DFT results

Mg-Pt-Ga compound MgPt12Ga3 (space group P4/mmm, No. 123), neutral gallium vacancy (site 1 of 2), 32-atom cell, from the pure elements; r2SCAN+SOC (remark: doubtful: it includes the strain energy of another functional's geometry); defect formation energy 2.59 eV